Computed values

formula, case, functional, remark, result
W(110) (clean surface), "reaction Mo(cht)(CO)3 → C10H7MoO3* + H* (by C-H scission; Mo(cht)(CO)3 = tricarbonyl(cycloheptatriene)molybdenum) at a full inhibitor layer of acetylacetone (enol) (bound by Hacac → C5H7O2* + ½ H2; 2.7 per nm²), supercell area of 1.48 nm²", r2SCAN+rVV10, -, Bader charge of the reacting W atom at the transition state 0.22 e; Bader charge of the reacting C atom at the transition state -0.09 e; Bader charge of the reacting H atom at the transition state -0.31 e
unmodified (001) face of monoclinic-phase WO₃, "etch step CH3Cl(g) → CH3 (on 1 O) + Cl (on 1 W) (CH3Cl breaking its C-Cl bond), cell area 1.08 nm²", r2SCAN+rVV10, -, Bader charge of the reacting W atom at the transition state 3.13 e; Bader charge of the reacting O atom at the transition state -1.09 e; Bader charge of the reacting C atom at the transition state 0.17 e; Bader charge of the reacting Cl atom at the transition state -0.54 e
"model SiOCH surface (methylated a-SiO₂, 2.8 Si-CH₃ and 1.4 OH per nm²) bearing O-WF₅* formed from O-H* and WF₆ with release of HF", "reaction WF5* + H2 → WHF4* + HF, supercell area of 1.45 nm²", r2SCAN+rVV10, one patch of a glass that a learned potential made; the slab may have a lower form, Bader charge of the reacting W atom at the transition state 3.29 e; Bader charge of the reacting F atom at the transition state -0.66 e